Computed values

Sn4S3Se [Cmmm]
functional: DFT (PBE)
formation energy from the elements: -0.41 eV atom⁻¹

ordered K0.5Na0.5GaO2 [P1, no. 1]
functional: DFT (PBE)
remark: doubtful: it includes the strain energy of another functional's geometry
formation energy from the elements: -1.70 eV atom⁻¹

TiW2Si2C5 [R3m]
functional: vdW-DF2
formation energy from the elements: -0.03 eV atom⁻¹

ZrReS4 [P-6m2, no. 187]
functional: PBE+D3(BJ)
formation energy from the elements: -0.92 eV atom⁻¹

TaCu [P63/mmc, no. 194]
functional: DFT (PBE)
formation energy from the elements: 0.61 eV atom⁻¹

Tl2La2Sb2O [Imm2, no. 44]
functional: DFT (PBE)
formation energy from the elements: -1.13 eV atom⁻¹

BiSbSe3 [R3m, no. 160]
functional: MACE-MPA-0+D3(BJ) (machine-learned potential)
formation energy from the elements: -0.38 eV atom⁻¹

FeCl2 (iron dichloride) [R-3m, no. 166]
functional: r2SCAN+rVV10
remark: doubtful: it includes the strain energy of another functional's geometry
formation energy from the elements: -1.11 eV atom⁻¹
experiment: formation enthalpy = -341.79 kJ/mol (298.15 K)

HNiO2 [Cmcm, no. 63]
functional: DFT (r2SCAN)
formation energy from the elements: -1.01 eV atom⁻¹
experiment: HNiO2 (phase not stated): formation enthalpy = -391.2 kJ/mol (298 K)

NbW2TaSi5 [Cm, no. 8]
functional: DFT (PBE)
remark: doubtful: it includes the strain energy of another functional's geometry
formation energy from the elements: -0.26 eV atom⁻¹

Na2SbNbO6 [P4/mmm, no. 123]
functional: DFT (PBEsol)
formation energy from the elements: -2.04 eV atom⁻¹

Nb4TaC2N3 [P-6m2]
functional: DFT (PBE)
formation energy from the elements: -0.81 eV atom⁻¹